Simulation summary

When tin at the Σ5 (310)[001] symmetric tilt grain boundary in bcc molybdenum (one segregated atom for every 0.78 nm² of boundary) is calculated with r2SCAN meta-GGA (remark: this method missed its lab check), the segregation energy at the preferred site with respect to the substitutional position in bulk Mo (negative = exothermic) is -0.65 eV.